Calculated properties

At the HSE06 + one-dimensional multiphonon theory level, the titanium–magnesium complex (Ti_{Si}–Mg_{Si}) in 4H-silicon carbide (on two quasi-cubic Si lattice sites, total spin moment 1 μB in the -1 charge state and 0 μB in the -2 charge state) (remark: from an extrapolated curve; other routes probably dominate; such values missed their lab check badly, and real capture can be far faster) shows a hole-capture cross section of the -2 charge state at 300 K, direct multiphonon process of 6.4e-16 cm², a hole-capture cross section of the -2 charge state at 150 K, direct multiphonon process of 9.9e-16 cm², a hole-capture cross section of the -2 charge state at 450 K, direct multiphonon process of 6.8e-16 cm², a hole capture coefficient Cp at 300 K by direct multiphonon capture, initial charge state -2 of 5.8e-09 cm³/s and a thermal activation energy of σp near 300 K, hole capture by the defect in charge state -2 of -0.01 eV.